Formula; System; Method; Remark; Segregation energy from a substitutional site in bulk W (negative if bound) (most stable site) [eV]
Si at the bcc W Σ11 (113)[1-10] symmetric tilt boundary; solute coverage of one atom per 1.00 nm²; r2SCAN; this method missed its lab check; -1.91